First-principles data

According to SCAN, a (001)-oriented epsilon-FeSi surface (space group P2_13, no. 198) (8.8 Å film) (remark: doubtful) has an E_vac − EF of 4.65 eV.

According to HSE06@PBE, the (100) surface of InGaAlSb3 (space group Imm2) (8.9 Å film) has an electron affinity (EA) of 3.70 eV.